Simulation summary

Compound; System; Theory; Remark; Isotropic ²⁹Si hyperfine coupling a [MHz]; Axial ²⁹Si hyperfine coupling b (A∥ = a + 2b) [MHz]
4H-carborundum; complex formed by silicon on the carbon site and magnesium incorporated on the silicon sublattice, 4H polytype, charge +3, spin 1/2, on the quasi-cubic site of C and the quasi-cubic site of Si, about Cs symmetry, nucleus: Si with 3 C at 1.83 to 1.91 Å and 1 Mg at 2.37 Å, with the most spin, mean of 2 alike; r2SCAN on HSE06 geometries; the isotropic part lacks core polarization; -156; -37.8